Calculated properties

Crystal; Space group; System; Method; Remark; Slope of the formation energy with tensile biaxial strain in the (001) plane (charge +2, Fermi level at the valence band top) [meV/%]; Slope of the formation energy with tensile strain under uniaxial stress along [100] (charge +2, Fermi level at the valence band top) [meV/%]
monoclinic HfO2; P21/c; interstitial Mo, in its lowest form at each charge; r²SCAN; "the supercell may bias an open shell's anisotropy; not checked against measurements"; -78; 54